DFT results

| Compound | Case | Theory | Remark | Result |
|---|---|---|---|---|
| otherwise H-passivated (110) surface of Si | band of the Si-H stretch of SiH bonded to three Si (mixed with the antisymmetric Ge-H stretch of GeH3 bonded to Ge; 2 modes per cell) at the reacting site after the step Ge2H6(g) → GeH3* + GeH3* (at two bonded surface atoms (bare Ge and bare Ge)), 1.3 nm² surface cell | r2SCAN+rVV10 | the product may have lower forms | intensity-weighted harmonic frequency ΣI_iω_i/ΣI_i 2167 cm-1; Morse-corrected vibrational frequency 2088 cm-1; harmonic freq. (deuterated, H → D) 1557 cm-1 |
| hydroxylated (101) face of α-cristobalite SiO$_2$ with 4.9 OH nm⁻² present as single silanols | band of the skeletal bend at CH bonded to two C and Hf (mixed with the skeletal bend at Hf bonded to 11 C and O; the highest in wavenumber of 3 such; 2 modes per cell) at the reacting site after the step O-H* + Hf(MeCp)2Me(OMe) → O-Hf(MeCp)2Me* + MeOH, 1.6 nm² surface cell | PBEsol | such values missed their lab check in r2SCAN+rVV10; the product may have lower forms | intensity-weighted harmonic frequency ΣI_iω_i/ΣI_i 840 cm-1 |
| (001) facet of monoclinic HfO$_2$ hydroxylated to 7.6 bridging OH sites per nm² | band of the antisymmetric Hf-O stretch of OH bonded to two Hf (mixed with the symmetric Hf-O stretch of OH bonded to two Hf; Hf-O stretch of OH bonded to two Hf; 2 modes per cell) at the reacting site after the step O-H* + O-HfCl3* → (O)2HfCl2* + HCl (earlier: HfCl4 binds at O-H and loses Cl as HCl; one surface proton had also moved), 1.1 nm² surface cell | PBEsol | such values missed their lab check in r2SCAN+rVV10; the product may have lower forms; less sure, as it couples to atoms that were held | intensity-weighted harmonic frequency ΣI_iω_i/ΣI_i 510 cm-1 |
| Ru(0001) surface with a (2×2) overlayer of O in hcp hollows at 0.25 ML coverage | band of the antisymmetric deformation of CH3 bonded to N (mixed with the umbrella of CH3 bonded to N; the higher in wavenumber of 2 such; 15 modes per cell) at the reacting site after the step Ti(NMe2)4 → Ti(NMe2)3* + NMe2*, 1.0 nm² surface cell | rev-vdW-DF2 | such values missed their lab check in r2SCAN+rVV10; the product may have lower forms | intensity-weighted harmonic frequency ΣI_iω_i/ΣI_i 1431 cm-1 |
| amorphous Si$_3$N$_4$ with surface NH$_2$ (4.3 nm⁻²) and NH (4.3 nm⁻²) | band of the symmetric N-C stretch of CH3 bonded to N (the lower in wavenumber of 2 such; one mode per cell) at the reacting site after the step N-H* + Hf(NMe2)4 → N-Hf(NMe2)3* + HNMe2, 1.2 nm² surface cell | r2SCAN+rVV10 | such values missed their lab check in r2SCAN+rVV10; one small patch, and a learned potential made the glass; the product may have lower forms | vibrational frequency in the harmonic approximation 894 cm-1; harmonic freq. (deuterated, H → D) 797 cm-1 |
| pristine Co(0001) slab | band of the skeletal bend at C bonded to two C, Co and N (mixed with the skeletal bend at CH bonded to two C and Co; the 2nd highest in wavenumber of 3 such; one mode per cell) at the reacting site after the step aniline → NHPh* + H* (aniline dissociates at a bond to H), 0.8 nm² surface cell | rev-vdW-DF2 | such values missed their lab check in r2SCAN+rVV10; the product may have lower forms | vibrational frequency in the harmonic approximation 486 cm-1 |
| gallium nitride (GaN) | O-B pair ($\mathrm{O_{N}}$–$\mathrm{B_{Ga}}$), charge +1, Cs symmetry, local vibrational mode: the highest of 10 | PBEsol at r2SCAN's lattice | - | vibrational frequency in the harmonic approximation 933 cm-1 |
| cubic scandium oxide | vacancy-Al pair ($\mathrm{V_{Sc}}$–$\mathrm{Al_{Sc}}$), charge 0, C1 symmetry, local vibrational mode: the highest of 2 found about its light atoms, mainly a stretch of O-O | r2SCAN | its lab check passed, but had no case like this | vibrational frequency in the harmonic approximation 1151 cm-1; ¹⁸O-labelled mode wavenumber in the harmonic approximation (label replacing the ¹⁶O of the defect) 1118 cm-1; localized-mode frequency in the harmonic approximation with an O at 1.33 Å from the defect's O labeled as ¹⁸O rather than ¹⁶O 1119 cm-1 |